We ran r²SCAN+rVV10 on P42/mnm IrO2(101) on R-3m B6O(10-11) (remark: this method failed a lab check: work of separation) and found that its work of interfacial separation is 4.11 J/m².

We ran r²SCAN+rVV10 on the cubic YH$_2$ (111)/orthorhombic ZnSiN$_2$ (100) interface and found that its shortest film–substrate distance is 1.60 Å and its interface dipole is -1.07 eV.

When the rhombohedral Ga$_2$O$_3$ (01$\bar{1}$2)/orthorhombic Ta$_3$N$_5$ (110) interface is calculated with r²SCAN+rVV10 with HSE06 band edges, the valence-band edge of the film above that of the substrate is -2.19 eV and the conduction-band edge of the film above that of the substrate is 0.205 eV.

We ran r²SCAN with HSE06 band edges on a Ta$_3$Mo/a-ZrO$_2$ stack (remark: a learned potential made the glass; doubtful) and found that its φ$_{Bp}$ is 3.91 eV.

When the tetragonal Pb$_2$ZrTiO$_6$ (100) [perovskite (110)]/cubic AlP (100) interface is calculated with r²SCAN+rVV10 with HSE06 band edges, the valence-band edge of the film above that of the substrate is -1.56 eV.

When the monoclinic Cu$_6$Sn$_5$ (100)/cubic CdS (110) interface is calculated with r²SCAN+rVV10 (remark: this method failed a lab check: work of separation), the work of interfacial separation is 0.932 J/m².

When the monoclinic Al$_2$O$_3$ (100)/cubic CdTe (100) interface is calculated with r²SCAN+rVV10 with HSE06 band edges, the valence-band edge of the film above that of the substrate is -3.49 eV and the conduction-band edge of the film above that of the substrate is 1.86 eV.

We ran r²SCAN with HSE06 band edges on Cd on CdSe(0001) (remark: this method failed a lab check: a barrier's change between two contacts on one III–V crystal; this method failed a lab check: a barrier's change between two nitrides or other such compounds on Si or Ge) and found that its φ$_{Bn}$ is -0.0890 eV and its φ$_{Bp}$ is 1.50 eV.

When the (110) surface plane of Mg$_2$ZnSe$_2$S in Cmc2$_1$ is calculated with r2SCAN, the specific surface energy is 0.5 J/m².

We ran r²SCAN+rVV10 on the tetragonal AgAlTe$_2$ (101)/orthorhombic GeSe (001) interface and found that its work of interfacial separation is 0.307 J/m², its shortest film–substrate distance is 2.54 Å and its interface dipole is 0.164 eV.

When the hexagonal Pm (0001)/cubic Al (111) interface is calculated with r²SCAN+rVV10, the work of interfacial separation is 2.43 J/m², the shortest film–substrate distance is 2.92 Å and the contact potential difference Φ(film) − Φ(substrate) is -0.766 eV.

When Pnma NiSi(011) on Pnma SrCaSn(101) is calculated with r²SCAN+rVV10 (remark: this method failed a lab check: work of separation), the work of interfacial separation is 1.93 J/m².